{"formula": "cubic cobalt monosilicide (201) surface", "sg": "P2_13, #198", "case": "outer planes as cut: Co/Co/Co/Co at depths of 0.0/0.2/0.6/0.7 Å", "lab value": "CoSi (P213): work function 4.87 eV (polycrystal)", "xc": "r²SCAN+rVV10//rev-vdW-DF2", "remark": "not checked against measurements", "work function [eV]": 4.5}
{"formula": "H atom adsorbed on Ru(0001) at a NH precoverage of 5.9 nm⁻²", "case": "periodic surface cell of 1.02 square nanometres", "xc": "rev-vdW-DF2", "remark": "this method missed its lab check on clean surfaces", "formation energy (against H2(g)) [eV]": -0.57, "change in adsorption energy from the clean surface (positive if weaker) [eV]": 0.05}
{"formula": "formation of CH* and NH* from CHNH* on (10-11)-oriented hexagonal MoSi2 with a terminating Si layer", "xc": "harmonic transition-state theory on optB88-vdW//rev-vdW-DF2", "remark": "the same calculation in rev-vdW-DF2 missed its lab check on barriers; the barrier may be too low, as DFT didn't follow the whole path", "log10 of the forward rate constant in s⁻¹ (200 °C)": 2.7, "log10 of the forward rate constant in s⁻¹ (300 °C)": 4.6, "log10 of the forward rate constant in s⁻¹ (400 °C)": 5.9, "log10 of the backward rate constant in s⁻¹ (300 °C, per site at unit coverages)": 0.9}
{"formula": "monoclinic zirconia", "sg": "P2_1/c, #14", "case": "O-site C (CO), charge +2, spin 1, on the O site with 3 Zr at a mean 2.09 Å, about C1 symmetry, nucleus: O with 3 Zr at 2.04 to 2.14 Å, 2.71 Å from the atom with the most spin", "xc": "PBEsol on HSE06 geometries", "remark": "this charge is never the stable one; the ground state is unsure", "isotropic ¹⁷O hyperfine coupling a [MHz]": -7.47, "axial ¹⁷O hyperfine coupling b (A∥ = a + 2b) [MHz]": -4.31, "quadrupole coupling eQVzz/h of ¹⁷O [MHz]": -0.48, "net spin on the atom (in its Voronoi cell) [electrons]": 0.060}
{"formula": "[Cu(C2O4)(H2O)4] in water", "case": "octahedral, doublet, ligand bound by 2 carboxyl O; ligand, in any protonation state: oxalate", "xc": "ωB97M-V/SMD//B3LYP-D4 with no outer waters", "lowest Wiberg bond order from Cu to the ligand's carboxyl O": 0.23, "highest Wiberg bond order from Cu to the ligand's carboxyl O": 0.24, "lowest Wiberg bond order from Cu to water": 0.06, "highest Wiberg bond order from Cu to water": 0.15}
{"formula": "process TaCl4(OH)(g) + e⁻ → TaCl3(OH)(g) + Cl⁺(g) + 2e⁻", "xc": "PBE0-D3(BJ)//ωB97X-D3(BJ)", "remark": "not checked against measurements", "thermochemical threshold energy at 0 K [eV]": 16.80}
{"formula": "WSi2", "sg": "I4/mmm", "case": "antisite disorder, long-range order parameter 0.76, where 1 is ordered and 0 random", "xc": "PBEsol", "density [g/cm³]": 9.63, "volume change from the perfect crystal with as many sites (uncertain by 0.5 points or more) [%]": 3.3}
{"formula": "orthorhombic titanium monosilicide", "sg": "Pnma, #62", "case": "interstitial O (O(i)) diffusion, along the fastest direction [010], p(O2) = 1 bar, assuming a dilute solution and no compound formation", "xc": "PBEsol + harmonic transition-state theory on rescaled r²SCAN geometries and vibrations", "remark": "not checked against measurements; beyond the dilute limit, so only a formal value", "log10 of the permeability in atoms/(m s) (100 °C)": 25.1, "log10 of the permeability in atoms/(m s) (400 °C)": 21.7, "log10 of the permeability in atoms/(m s) (800 °C)": 20.2}
{"formula": "silicon", "case": "Au–N complex (AuSi–NSi), charge -1, spin 1/2, about Cs symmetry, nucleus: Si with 4 Si at 2.35 to 2.37 Å, 3.78 Å from the atom with the most spin, mean of 2 alike", "xc": "HSE06", "net spin on the atom (in its Voronoi cell) [electrons]": 0.045, "net s spin on the atom (in its PAW sphere) [electrons]": 0.003, "net p spin on the atom (in its PAW sphere) [electrons]": 0.009, "net d spin on the atom (in its PAW sphere) [electrons]": 0.004}
{"formula": "rutile-type TiO2 with 1 Al and 1 Ta substituted on the Ti sublattice per 8-formula-unit cell", "case": "most stable structure found, P1 symmetry, monodomain (101) film epitaxially constrained to RuO2, axes referred to ideal rutile, evaluated at fixed strain and 0 K", "xc": "LDA", "remark": "the same calculation in r2SCAN+rVV10 missed its lab check; for one orientation of the dopants; r2SCAN+rVV10 missed a lab check of how strain shifts anatase's soft mode; undoped rutile TiO2 comes out much too soft", "polarization induced by 1 MV/cm (normal to the film, in the softer sense) [μC/cm²]": 9.47, "energy density stored at 1 MV/cm (normal to the film, in the softer sense) [J/cm³]": 4.82}
{"formula": "amorphous InGaZnO4 with 6.9 OH per nm²", "case": "reaction O-H* + InCl3 → O-InCl2* + HCl (first ligand exchange), 1.16 nm² cell", "xc": "rev-vdW-DF2//r²SCAN+rVV10", "remark": "not checked against measurements; one patch of a glass that a learned potential made", "adsorption energy before reaction (negative if bound) [eV]": -1.90, "reaction energy (from the separated reactants to the separated products) [eV]": -0.46, "reaction energy (from the separated reactants to the separated products, at the best site found) [eV]": -0.79, "reaction energy (from the separated reactants to the adsorbed products, before desorption) [eV]": -0.79, "desorption energy of the gaseous product [eV]": 0.33}
{"formula": "the reaction CHCHCHO* + O* → CHCHCO* + OH* on Cu(111)", "xc": "optB88-vdW//rev-vdW-DF2", "remark": "the same calculation in rev-vdW-DF2 missed its lab check", "activation barrier from the separately adsorbed reactants [eV]": 1.28}
{"formula": "AlN(0001) with a mixed 3:1 NH2:NH3 termination, one group on every top Al atom", "case": "reaction N-H* + MoCp2H2 → N-MoH(C5H5)2* + H2 (MoCp2H2 = bis(cyclopentadienyl)dihydridomolybdenum), 1.00 nm² periodic slab model", "xc": "rev-vdW-DF2//r²SCAN+rVV10", "remark": "not checked against measurements; other bonds change too; the polar slab has an unscreened field", "reaction energy (from the separated reactants to the separated products) [eV]": 1.73}
{"formula": "CH3CHCH adsorbed on Sc/Si-terminated ScSi(010) (axes c < a < b)", "xc": "rev-vdW-DF2", "remark": "the program warned about an electronic state", "shortest bond from adsorbate C to surface Sc [Å]": 2.33, "longest C-H bond length within the adsorbate [Å]": 1.12, "longest C-C bond length within the adsorbate [Å]": 1.50}
{"formula": "bulk ZnO (P63mc) in which bromine occupies 6.25% of the oxygen positions (impurity density 2.6×10²¹ cm⁻³)", "case": "neutral dopants in a periodic supercell, undoped r2SCAN lattice parameters, without SOC", "xc": "HSE06 on r²SCAN geometries", "remark": "this method missed its lab check", "optical effective mass along c (undoped host with as many electrons in rigid bands) [m_e]": 0.538, "optical effective mass perpendicular to c (undoped host with as many electrons in rigid bands) [m_e]": 0.557}
{"formula": "2H-molybdenum diselenide", "case": "Mo-site In (InMo)", "xc": "r²SCAN+rVV10 with HSE06 band edges", "remark": "this method missed its lab check on levels", "zero phonon line (electron capture at charge 0) [eV]": 0.87, "relaxation energy (electron capture at charge 0) [eV]": 0.06, "emission width at 300 K (electron capture at charge 0) [eV]": 0.13}
{"formula": "wurtzite Al0.67Sc0.33N with 12.5% In on the cation sublattice", "case": "stress-free, Al26Sc16In6N48 SQS supercell, one configuration, monodomain", "xc": "LDA", "remark": "not checked against measurements", "elastic constant C11 [GPa]": 288, "elastic constant C12 [GPa]": 152, "elastic constant C13 [GPa]": 135, "elastic constant C33 [GPa]": 195, "elastic constant C44 [GPa]": 89}
{"formula": "cubic gallium arsenide", "sg": "F-43m, #216", "case": "slip by 1/2[1-10] on the (111) plane, on the shuffle plane, 3% out-of-plane stretch, constant-stress work term included", "xc": "HSE06 on r²SCAN geometries", "remark": "not checked against measurements; the cell has little or no gap", "unstable stacking fault energy (relaxed only along the normal) [mJ/m²]": 1313}
{"formula": "hydroxylated monoclinic HfO2 (001) facet with 7.6 μ-OH groups per nm²", "xc": "PBEsol ΔSCF on r²SCAN+rVV10 geometries", "remark": "its lab check passed, but had no case like this; its calibration, in a metal, may not carry over", "core-level Hf 4f7/2 binding energy (interior line, about 5 Å deep, from the vacuum level, calibrated to one measured line) [eV]": 21.00}
{"formula": "gas-phase dissociation ZnEt2(PMe3) → ZnEt(PMe3) + C2H5", "xc": "r²SCAN-D4//ωB97X-D3(BJ)", "remark": "not checked against measurements", "bond dissociation energy at 0 K [eV]": 2.55}
{"formula": "dissociation of SiF2(OH)⁺ into SiF2 and OH⁺ in the gas phase", "xc": "ωB97M-V//ωB97X-D3(BJ)", "remark": "not checked against measurements", "dissociation energy at 0 K [eV]": 8.06}
{"formula": "EtI adsorbed on Mo(110), with half a layer of O in threefold hollows (2×1)", "case": "intact molecule, surface coverage 0.89 nm^-2", "xc": "rev-vdW-DF2", "remark": "not checked against measurements", "adsorption energy (negative if bound) [eV]": -0.88}
{"formula": "TiN(001)/a-HfO2/TiN(001) stack with 5.2 extra O atoms per nm²", "case": "O atom (bonded to 2 Ti at 1.94 to 2.00 Å and 2 Hf at 2.54 to 2.56 Å; 1.9 Å into the amorphous HfO2 from the electrode's outer plane) in a stack", "xc": "r²SCAN ΔSCF", "remark": "atoms' shifts narrowly missed their lab check; one small model of the interface; the stack has a lower, rebuilt form; the oxide's binding energies are probably too high", "core-level O 1s binding energy (from the Fermi level, calibrated to one measured line) [eV]": 529.39}
{"formula": "clean NiSi(010) (Pnma setting, b the shortest axis)", "case": "surface Si atom (bonded to 4 Ni and Si, and to Al of the adsorbate; 0.1 Å above the adsorbate-free surface's top heavy atom) beside reacted AlH3(NMe3) (split into C3H11AlN (on Ni and Si) and H (on Si)), surface coverage 0.89 nm⁻²", "xc": "r²SCAN+rVV10", "remark": "the thin slab distorts; the surface is metastable, as it has a lower form; other products may be lower", "shortest bond length Si-Ni [Å]": 2.24, "longest bond length Si-Ni [Å]": 2.45, "bond length Si-Si [Å]": 2.57, "bond length Si-Al (to the adsorbate) [Å]": 2.41}